First-principles data

[r²SCAN+rVV10] bare (110) face of tungsten, aniline adsorbed, in-plane cell area 1.13 nm²: minimum interatomic distance between C of the adsorbed molecule and W of the substrate surface = 2.19 Å, minimum interatomic distance between N of the adsorbed molecule and W of the substrate surface = 2.28 Å, maximum C-C bond elongation in the molecule upon adsorption = 6 %, sum of the Bader net atomic charges over the adsorbed molecule = -1.12 e